Simulation summary

gallium-doped silicon grown at 1200 °C with a dopant concentration of 10^19.3 cm⁻³ by VASP (PBEsol with hybrid band edges) (remark: in holes, at the solubility limit) => log10 of the doping limit per cm³ 20.04
GaSb:Cd (N_Cd = 10^17.4 cm⁻³, T_growth = 600 °C, anion share = 0.5) by VASP (PBEsol with hybrid band edges) (remark: in holes, at the solubility limit) => log10 of the doping limit per cm³ 19.65
tantalum-doped MoS2 containing 10 mol% WS2, with a dopant concentration of 10^20.2 cm⁻³, after growth in 10^−2 bar of hydrogen at 1100 °C and anion share 0.75 followed by annealing at 500 °C by HSE06 defect energies with mass action (remark: hydrogen from H2 or its compound with the anion, whichever gives it the lower chemical potential; in holes, at the solubility limit) => log10 of the doping limit per cm³ 20.78
GaSe:Zn (N_Zn = 10^18 cm⁻³, T_growth = 800 °C, anion share = 1) by VASP (PBEsol) (remark: in holes, at the solubility limit) => log10 of the doping limit per cm³ 17.98